First-principles data

| Crystal | Symmetry | System | Theory | Result |
|---|---|---|---|---|
| Ru2Co | P-3m1 | (0001) surface, 18.9 Å film | optB88-vdW | total magnetic moment per atom 0.28 μB per atom |
| Sr2Bi2O2Te3 | C2/m | - | GGA-PBEsol | effective mass of electrons 0.34 mₑ |
| Rb₂KVOF₅ | I4mm | Na-on-Rb substitution (Na_{Rb}), 1 in 6 | vdW-DF2 | total spin magnetic moment of the cell 3.002 Bohr magnetons; largest on-site spin moment 0.982 Bohr magnetons |
| Ni₄PdGa₃ | P4/mmm | - | PET-OMat-S (machine-learned potential) | volume 12.5 Å³/atom |
| Ti₂PtCuAl₂ | P-6m2 | (11-20) surface plane, 4.3 Å film | MS-B86bl | work function 4.56 eV |
| TaCl₃Br | Immm | Se-on-Br substitution (Se_{Br}), 1 in 8 | rVV10 | total spin magnetic moment of the cell 1 Bohr magnetons; largest on-site spin moment 0.272 Bohr magnetons |
| Cs2CaClI3 | Immm | (010) surface, 12.1 Å film | HSE | computed direct gap Eg,dir 4.811 eV |
| Ru₂CoAl₂ | I4/mmm | (001) surface plane, 21.1 Å film | PET-OMat-S (machine-learned potential) | surface formation energy 1.24 J/m^2 |